First-principles data

Compound	System	Theory	Remark	Arrhenius E_des for intact molecular desorption at 250 °C [eV]	log10 of the prefactor of molecular desorption in s⁻¹ at 250 °C	log10 of the molecular desorption rate constant in s⁻¹ at 150 °C	log10 of the molecular desorption rate constant in s⁻¹ at 250 °C	log10 of the molecular desorption rate constant in s⁻¹ at 350 °C
amorphous SiO₂ with 4.1 OH per 100 Å² of surface	tetrakis(dimethylamido)hafnium adsorbed on a full inhibitor layer of 1,3-diisopropylimidazol-2-ylidene (bound by IiPr + H* → C9H17N2*; 0.7 per nm²), 1.45 nm² supercell	transition-state theory on r2SCAN+rVV10	not checked against measurements; one patch of a glass that a learned potential made; the slab has a lower form; with estimated vibrations	1.40	22.3	5.6	8.8	11.0
non-crystalline Si₃N₄ with 4.3 surface NH₂ and 4.3 surface NH per square nanometer	tricarbonyl(2,3-dimethylbutadiene)ruthenium adsorbed on a full inhibitor layer of acetylacetone (enol) (bound by Hacac + NH2* → C5H7O2* + NH3; 3.4 per nm²), less one molecule per cell,, 1.16 nm² supercell	transition-state theory on r2SCAN+rVV10	not checked against measurements; one patch of a glass that a learned potential made; the slab has a lower form; with estimated vibrations	0.67	18.4	10.5	12.0	13.0